Computed values

Compound	Space group	System	Method	Result
LiCaP	P-62m	+2% biaxial strain in the (0001) plane, other dimensions held	PBEsol	lowest optical phonon at the zone centre (negative if imaginary) 143.2 cm⁻¹; mean electronic relative permittivity 8.445; long-wavelength refractive index (mean over directions) 2.906
BN	F-43m	-3% [111] uniaxial strain	LDA	lowest optical phonon at the zone centre (negative if imaginary) 1082 cm⁻¹
PbTe2Zn	R-3m	-	PBEsol	lowest optical phonon at the zone centre (negative if imaginary) 18.35 cm⁻¹
CoCuV6	P-6m2	-	MACE-MPA-0 (machine-learned potential)	lowest optical phonon at the zone centre (negative if imaginary) -84.99 cm⁻¹
CdCl2-type Cl2Ni	-	-	LDA	lowest optical phonon at the zone centre (negative if imaginary) 185.8 cm⁻¹
CdI2	-	sheet	PBEsol	lowest optical phonon at the zone centre (negative if imaginary) 51.45 cm⁻¹
hexagonal GaTe	P63/mmc	-	PBE+D3(BJ)	lowest optical phonon at the zone centre (negative if imaginary) 19.16 cm⁻¹
AlInPSb	Pmm2	-	MACE-MPA-0 (machine-learned potential)	lowest optical phonon at the zone centre (negative if imaginary) 66.24 cm⁻¹